First-principles data

bilayer-stepped 4H-SiC(000-1), otherwise H-saturated, reaction SiH3* + H* → SiH2* + H2(g) (elimination from an adsorbed fragment; the group's H leaves with the other site's H) at an atom of a step's edge and the lower terrace's nearest (Si-SiH3 and C-H), 2.62 nm² surface cell by HSE06-D3(BJ)//r2SCAN+rVV10 (remark: not checked against measurements) => reaction energy to the separated products 0.83 eV, surface reaction energy excluding product desorption 0.76 eV, desorption energy E_des (gaseous product) 0.07 eV
bixbyite indium(III) oxide in Ia-3, cubic, Rh_In defect, at the 8a Wyckoff position with 6 O nearest neighbours, average distance 2.18 Å by DFT (r2SCAN) => Bader charge of the Rh atom in charge state +3 1.92 e, Bader charge of the Rh atom in charge state +2 1.84 e, Bader charge of the Rh atom in charge state +1 1.67 e, Bader charge of the Rh atom in charge state 0 1.39 e
gas-phase fragmentation of the CuFCl⁻ anion to CuF⁻ and atomic chlorine by ωB97M-V//ωB97X-D3(BJ) (remark: not checked against measurements) => fragmentation energy at 0 K 5.51 eV
amorphous ternary oxide containing indium and gallium in a mole ratio of 1 to 5, In atom (neighbours O at 2.11, 2.12, 2.15, 2.20 and 2.58 Å; nearest metal Ga at 2.93 Å; 2.09 Å from the defect) at an O vacancy holding one H (charge 0; as H on metal; the missing O was bonded to 1 In and 2 Ga; nearest metals Ga at 1.9 Å, In at 2.1 Å, Ga at 2.1 Å, Ga at 3.1 Å and Ga at 3.6 Å) by DFT (r2SCAN) (remark: a learned potential made the glass; this form is never the stable one in HSE06) => integrated s spin density within the atom's PAW sphere 0.053 electrons, p-orbital spin population in the atom's PAW sphere 0.040 electrons, d component of the site-projected spin magnetisation (PAW sphere) 0.010 electrons
the reaction AlH2(EtCp)* → AlH2* + (EtCp)* on Al/Co-terminated CoAl(110) by harmonic transition-state theory on rev-vdW-DF2 (remark: this method missed its lab check on barriers; the saddle has no imaginary mode on a rigid slab) => log₁₀ of the forward rate constant kf (s⁻¹) at 200 °C 6.7, log₁₀ of the forward rate constant kf (s⁻¹) at 300 °C 7.8, log₁₀ of the forward rate constant kf (s⁻¹) at 400 °C 8.7, log10 of the reverse rate constant in s⁻¹ at 300 °C, per site at unit coverages 7.6, log10 of the reaction probability per incident gas molecule at 300 °C 0.0
single Fe atom on freestanding 1H-phase MoS2 monolayer with both S atoms removed from each of two neighbouring columns, at its landing site by r2SCAN+rVV10 => Bader effective charge of Fe, positive for electron loss 0.43 e, atomic moment of iron by Hirshfeld analysis 3.16 Bohr magnetons, N↑ − N↓ 4 Bohr magnetons, nearest-neighbour Fe–S distance 2.44 Å, nearest-neighbour Fe–Mo distance 2.49 Å
θ-Al2O3 in C2/m, vacancy of Al next to a vacancy of O, in its lowest form at each charge by DD-r2SCAN (remark: the supercell may bias an open shell's anisotropy; not checked against measurements) => lowest eigenvalue of the elastic dipole tensor in charge state 0 (positive for lattice expansion) -10.1 eV, intermediate principal elastic dipole component, charge 0 (sign convention: positive = expansive) -6.3 eV, largest principal value of the elastic dipole tensor in charge state 0 (positive for lattice expansion) 3.6 eV
2H-tungsten diselenide in P63/mmc, hexagonal, Er_W defect by r2SCAN+rVV10 => Bader charge of the Er atom in charge state -2 1.57 e, Bader charge of the Er atom in charge state -3 1.55 e
cubic RuAl (ruthenium aluminide) in Pm-3m, cubic, self-supporting film (orientation (110), thickness 1.9 nm), 9 atomic layers thick, top surface covered by an ordered nitrogen overlayer at 7.9 atoms nm⁻², T = 300 K, current ∥ [1-10] by DFT (r2SCAN) (remark: not checked against measurements) => width-normalised ballistic conductance for a chemical potential shift of -0.2 eV 19.8 G₀/nm, width-normalised ballistic conductance for a chemical potential shift of -0.1 eV 19.6 G₀/nm, width-normalised ballistic conductance for a chemical potential shift of +0.1 eV 15.7 G₀/nm, width-normalised ballistic conductance for a chemical potential shift of +0.2 eV 13.2 G₀/nm
cyclo-CH2CH2CH2CH2CH2CH2 adsorbed on Mo(111) by detailed balance with unit sticking on optB88-vdW//rev-vdW-DF2 (remark: the same calculation in rev-vdW-DF2 missed its lab check on binding energies) => log10 of the desorption rate constant in s⁻¹ at 200 °C 8.2, log10 of the desorption rate constant in s⁻¹ at 300 °C 9.4, log10 of the desorption rate constant in s⁻¹ at 400 °C 10.2
pristine Pt(111), one impact of a neutral 4 eV Xe atom, polar angle of incidence 45°, impact parameters of 1.17 Å and 1.94 Å with respect to two first-layer Pt atoms, surface temperature 0 K by r2SCAN molecular dynamics (remark: not checked against measurements; one trajectory, not a mean) => kinetic energy Ek of Xe after scattering from the surface 2.28 eV, reflected Xe energy as a percentage of its incident energy 57.0 %, exit angle of the scattered Xe from the surface normal 51 deg, Xe scattering angle on reflection (0 = undeflected) 85 deg
GaAs (gallium arsenide), Si_Ga defect, charge state +1, free-carrier scattering neglected, defect concentration 1 × 10²⁰ cm⁻³ by r2SCAN + T-matrix and Boltzmann transport (remark: this method missed its lab check on dopants that give free carriers; the defect's scattering is probably a little low) => mean phonon scattering rate at 0.5 THz due solely to defect-induced IFC changes 0.0016 ns⁻¹, mean phonon scattering rate at 1 THz due solely to defect-induced IFC changes 0.029 ns⁻¹, mean phonon scattering rate at 1.5 THz due solely to defect-induced IFC changes 0.32 ns⁻¹, mean phonon scattering rate at 2 THz due solely to defect-induced IFC changes 4.0 ns⁻¹, mean phonon scattering rate at 3 THz due solely to defect-induced IFC changes 17 ns⁻¹, mean phonon scattering rate at 4 THz due solely to defect-induced IFC changes 1.1 ns⁻¹
clean C54-TiSi2(001) slab, C atom (bonded to O and 2 C, and to Si of the surface) of intact adsorbed acetone, adsorption density 0.64 nm⁻² by PBEsol ΔSCF on r2SCAN+rVV10 geometries (remark: not checked against measurements; the thin slab distorts; the surface is metastable, as it has a lower form) => core-level C 1s binding-energy shift (relative to C bonded to O and 2 C in gaseous acetone, after adding the adsorbate-free surface's work function) -4.03 eV
perovskite CaTiO3 with 6 La for Ca and 6 Al for Ti in 8 formula units, one quasi-random cell, stress-free, space group Amm2, pseudocubic axes a ≤ b ≤ c by DFT (LDA) (remark: the same calculation in r2SCAN+rVV10 missed its lab check) => soft TO mode frequency for E ∥ a 166 1/cm, soft-mode frequency along the b axis 161 1/cm, ω_soft (E ∥ c) 161 1/cm, ratio of the soft-mode dielectric strength to the ionic permittivity along a 0.47, b-axis soft-mode contribution normalized to the b-axis ionic dielectric constant 0.29, Δε_soft/ε_ion along c 0.29
amorphous InGaZnO4 with an amorphous SiO2 overlayer, O atom (bonded to 2 Si at 1.59 to 1.63 Å with an angle of 158°; 2.9 Å from the defect's centre; 1.8 Å into the amorphous SiO2 from the interface) at an O vacancy with added Cl (charge +1; 0.6 Å into the amorphous InGaZnO4 from the interface) in a stack by hybrid DFT (HSE06) (remark: one small model of the interface; includes a wider rearrangement of the stack) => ground-state O partial charge from intrinsic atomic orbitals -0.90 e
amorphous In-Ga-Zn oxide (In:Ga:Zn = 1:3:6), Zn atom (neighbours O at 1.93, 1.98, 2.02 and 2.19 Å; H at 1.80 Å; nearest metal Zn at 2.85 Å; 1.8 Å from the defect) at interstitial H (charge 0; as H on metal; nearest metals Zn at 1.8 Å, Zn at 1.8 Å, Ga at 2.4 Å, Ga at 2.7 Å and Zn at 3.0 Å) by LAK on r2SCAN geometries (remark: a learned potential made the glass; the structure isn't a minimum in HSE06; the isotropic part lacks core polarization; this form is never the stable one in HSE06) => A_iso(⁶⁷Zn) -33.3 MHz, smallest-magnitude principal value of the ⁶⁷Zn hyperfine tensor -19.8 MHz, intermediate-magnitude ⁶⁷Zn A-tensor principal component -37.2 MHz, largest-magnitude principal component of the zinc-67 hyperfine interaction -43.1 MHz
N substituting for O at the 180° domain wall on (010) in ferroelectric orthorhombic (Pca2_1) Hf0.5Zr0.5O2, tetragonal distortion in antiphase across a Pbca-like boundary, polar layers not offset, cation planes alternating along the c axis, net charge -1, defect at nonpolar parent coordinates (0.25, 0.25, 0.25), O site of coordination number 4, 53 Å² of boundary per defect, boundary motion with O traversing the cation plane by r2SCAN on r2SCAN+rVV10 geometries (remark: not checked against measurements) => energy barrier for moving the defect-free domain wall over the same wall area 0.774 eV
lone W adatom on W(110) capped with one pseudomorphic Mo monolayer by RPBE (remark: the same calculation in r2SCAN+rVV10 missed its lab check on metal adatoms; the added element's arrangement is assumed) => adatom adsorption energy E_ads (gas-phase atom as zero, negative if bound) -6.053 eV
ZrO2:(Y,Ta) in the polar Pca2₁ phase, on 6.25% and 6.25% of cation sites respectively, fully relaxed Zr28Y2Ta2O64 supercell, one special quasi-random structure by DFT (LDA) (remark: not checked against measurements) => lattice constant a 5.216 Å, unit-cell dimension along the b axis 5.024 Å, lattice constant c 5.039 Å
amorphous In-Ga-Zn oxide (In:Ga:Zn = 3:2:1), O atom (bonded to 3 In and 1 Ga at 1.95 to 2.37 Å), defect-free, quenched sample 1 by LAK on r2SCAN geometries (remark: such values missed their lab check; a learned potential made the glass) => oxygen-17 quadrupolar coupling C_Q 1.99 MHz
β-silicon nitride, Au_Si defect, net spin moment: 0 μB for charge -1, 1 μB for charge -2, metastable defect configuration for charge -2 by hybrid DFT (HSE06) (remark: the spin is unsure; from an extrapolated curve; such barriers missed their lab check, and real ones can be far lower) => classical hole trapping barrier from configuration-coordinate potential energy curves, defect charge -2 before capture 1.46 eV
amorphous ternary oxide containing indium and gallium in a mole ratio of 3 to 1, O atom (bonded to 4 In at 2.10 to 2.45 Å), pristine structure from quench run 2 by LAK on r2SCAN geometries (remark: such values missed their lab check; a learned potential made the glass) => oxygen-17 quadrupolar coupling C_Q 4.07 MHz
amorphous SiO2 with 4.1 OH per 100 Å² of surface, inhibitor layer of bis(dimethylamino)dimethylsilane (bound by SiMe2(NMe2)2 + H* → SiC4H12N* + C2H7N), 1.45 nm² supercell by HSE06-D3(BJ)//r2SCAN+rVV10 (remark: r2SCAN+rVV10 missed its lab check on layers' densities and losses; one patch of a glass that a learned potential made; the slab has a lower form) => reaction energy per added molecule from 0 to 0.7 per nm² -1.49 eV, reaction energy per added molecule from 0.7 to 1.4 per nm² -0.83 eV, reaction energy per added molecule from 1.4 to 2.1 per nm² -1.20 eV, reaction energy per added molecule from 2.1 to 2.8 per nm² -0.53 eV
gas-phase reaction AgI → Ag + I by a collision-limit estimate on CCSD(T)//PBE0-D3(BJ) (remark: not checked against measurements) => upper-bound log10 k(p→∞) at 200 °C, with k in s⁻¹ -11.1, upper-bound log10 k(p→∞) at 300 °C, with k in s⁻¹ -6.7, upper-bound log10 k(p→∞) at 400 °C, with k in s⁻¹ -3.6
the reaction AlH(CH3)2* → AlH(CH3)* + CH3* on Al/Ir-terminated IrAl(110) by optB88-vdW//rev-vdW-DF2 (remark: the same calculation in rev-vdW-DF2 missed its lab check; a bond is so stretched that an adsorbate may be little more than its pieces; it probably has a faster way to split) => activation barrier relative to the adsorbed reactant 0.42 eV
rhombohedral (R3m) InGaZnO4 in which 4% of the In is replaced by Sn ([Sn] = 4.9×10²⁰ cm⁻³), crystal with separate Ga and Zn layers, neutral dopants in a periodic supercell, undoped r2SCAN lattice parameters, without SOC by TASK on r2SCAN geometries (remark: not checked against measurements) => rigid-band EF − E_CBM of the pure host at equal electron concentration 0.714 eV, N(EF) of the undoped host with rigid bands filled to the same electron concentration 1.2e+21 per eV per cm³
substitutional Ni atom in the top layer of Pd(111) by RPBE on rescaled rev-vdW-DF2 geometries (remark: the same calculation in rev-vdW-DF2 missed its lab check on pure metals; magnetic, but relaxed without spin) => substitutional formation energy referenced to ferromagnetic solid Ni and to solid Pd 0.35 eV
a free-standing (011) film of 5 cation layers cut from polar orthorhombic (Pmn21) HfO2, indexed on a 3.4 × 5.1 × 3.8 Å cell, with 1 × (F⁻ added on the positive face and O replaced by F on the negative face) per 43 Å² cell by LDA on r2SCAN+rVV10 geometries (remark: not checked against measurements; includes the effect of the field from its faces' net charge; it may have no barrier to the lower form; only metastable) => surface excess energy per unit area, averaged over the top and bottom surfaces and referenced to the crystal and free HF and H2O at 0 K 0.979 J m-2, energy with respect to the bulk monoclinic (P21/c) phase and isolated HF and H2O molecules at 0 K 366.3 meV per cation
gas-phase reaction CoCp(CO)2 → Co(CO)2 + Cp by PBE0-D3(BJ) (remark: not checked against measurements) => bond dissociation enthalpy at 298 K 330.3 kJ mol⁻¹, molar reaction entropy Δ_rS_m at 298 K and 1 bar 192 J/(mol K)
zinc-blende Si0.5Ge0.5, N_Si defect, ordered-alloy cell, spin magnetization 1 μB with defect charge 0 and 0 μB with defect charge -1, defect charge -1 taken in a metastable atomic arrangement by DD-r2SCAN (remark: the same atoms are lower as another defect; such values missed their lab check) => Eem for electron capture at q = 0 (vertical, if radiative) 0.25 eV, E_opt (vertical), electron photoionization to the conduction band from charge -1 0.32 eV, Eem for hole capture at q = -1 (vertical, if radiative) 0.78 eV, vertical photoionization energy for hole emission from charge state 0 0.85 eV
O at the Ru(0001)/bilayer graphene coincidence interface, 1 solute per 0.82 nm², 13:16 surface-cell coincidence, twist 13.9°, graphene strain -1% and -1% by rev-vdW-DF2 (remark: not checked against measurements; an idealized interface, with no sites tried inside the graphene) => segregation energy at the most stable site, relative to an interstitial site in bulk Ru (negative = favorable segregation) -2.89 eV
the gas-phase dissociative ionization e⁻ + GaF3(thf) → GaF3 + THF⁺ + 2 e⁻, thf: tetrahydrofuran by r2SCAN-D4//ωB97X-D3(BJ) (remark: not checked against measurements) => thermodynamic energy threshold E_thr at 0 K 10.38 eV